First-principles data

## amorphous Ga-Zn-O with Ga:Zn = 5:1, H atom (neighbours Ga at 1.68 Å (which has 4 O), Zn at 1.82 Å (4 O); nearest O at 2.50 and 2.60 Å) at an O vacancy holding one H (charge 0; as H on metal; the missing O was bonded to 2 Ga and 1 Zn; nearest metals Ga at 1.9 Å, Ga at 2.0 Å, Zn at 2.3 Å, Ga at 3.2 Å and Ga at 3.3 Å)
HSE06 on r2SCAN geometries results
remark: not checked against measurements; a learned potential made the glass; it may ionize in a larger cell; this form is never the stable one in HSE06
isotropic ¹H hyperfine coupling: 68 MHz
principal ¹H hyperfine value (smallest in size): 61.1 MHz
principal ¹H hyperfine value (middle in size): 62.9 MHz
principal ¹H hyperfine value (largest in size): 79.9 MHz

## In-Ga-Zn oxide (amorphous, 1:1:2 metal atomic ratio), H atom (neighbours Ga at 1.63 Å (which has 3 O), Zn at 1.90 Å (3 O); nearest O at 2.79 and 2.88 Å; H at 2.27 Å) at an O vacancy holding two H (charge +1; as two H on metals; the missing O was bonded to 1 Ga and 2 Zn; nearest metals Ga at 1.9 Å, Zn at 2.0 Å, Zn at 2.2 Å, Zn at 3.2 Å and Ga at 3.3 Å)
LAK on r2SCAN geometries results
remark: a learned potential made the glass; the structure isn't a minimum in HSE06; this form is never the stable one in HSE06
isotropic ¹H hyperfine coupling: 74.1 MHz
principal ¹H hyperfine value (smallest in size): 71.2 MHz
principal ¹H hyperfine value (middle in size): 73.5 MHz
principal ¹H hyperfine value (largest in size): 77.5 MHz

## amorphous In-Zn-O with In:Zn = 1:3, H atom (neighbours In at 1.83 Å (which has 4 O), Zn at 1.86 Å (3 O); nearest O at 2.56 and 2.76 Å) at an O vacancy holding two H (charge +1; as two H on metals; the missing O was bonded to 1 In and 3 Zn; nearest metals In at 1.9 Å, Zn at 2.1 Å, Zn at 2.2 Å, Zn at 2.4 Å and In at 3.3 Å)
r2SCAN results
remark: a learned potential made the glass; the structure isn't a minimum in HSE06; this form is never the stable one in HSE06
isotropic ¹H hyperfine coupling: 9.2 MHz
principal ¹H hyperfine value (smallest in size): 7.4 MHz
principal ¹H hyperfine value (middle in size): 7.7 MHz
principal ¹H hyperfine value (largest in size): 12.3 MHz

## amorphous Ga2O3 (a-Ga2O3), H atom (neighbours Ga at 1.58 Å (which has 3 O); nearest O at 2.79 and 2.94 Å) at an O vacancy holding one H (charge 0; as H on metal; the missing O was bonded to 3 Ga; nearest metals Ga at 1.9 Å, Ga at 2.0 Å, Ga at 2.4 Å, Ga at 3.4 Å and Ga at 3.6 Å)
LAK on r2SCAN geometries results
remark: not checked against measurements; a learned potential made the glass; it may ionize in a larger cell; this form is never the stable one in HSE06
isotropic ¹H hyperfine coupling: -59.1 MHz
principal ¹H hyperfine value (smallest in size): -30.5 MHz
principal ¹H hyperfine value (middle in size): -73.1 MHz
principal ¹H hyperfine value (largest in size): -73.8 MHz